First-principles data

PBEsol+U run on corundum V2O3 (R-3c), (0001) surface, 4.7 Å film (remark: doubtful: the result may owe much to the strain of another method's geometry) finished: spin polarization near EF = 100 %, maximum site-projected spin moment = 2.051 μ_B
SevenNet-0 (machine-learned potential) run on TaNb3N4 (P-6m2) (remark: without LO-TO splitting) finished: highest Γ-point phonon frequency = 558 cm⁻¹
DFT-LDA run on LiAg3 (I4/mmm), (100) surface, 5.9 Å film finished: electron work function = 4.33 eV
GGA-PBEsol run on HfPtSi2 (Pmn21) finished: calculated Eg = 0.00 eV
r²SCAN run on Sc3In5BAl3N12 (P31m) finished: density ρ = 5.177 g/cc, average nearest-neighbour interatomic distance = 1.928 Å, cell parameter a = 5.789 Å, c lattice constant = 10.71 Å, average distance between In and its 4 nearest neighbours = 2.148 Å
GGA-PBEsol run on AuGaTe2(11-20) slab (R3m), film thickness 6.7 Å finished: γ_surf = 0.23 J/m²
TPSS run on CsCdBr3 (P63/mmc), (10-10) surface, 13.7 Å film finished: ionization energy = 5.92 eV
GGA-PBE run on CdHgTe2 (P-4m2), neutral Hg vacancy, 32-atom cell finished: calculated ε(lowest unoccupied) − ε(highest occupied) = 0.000 eV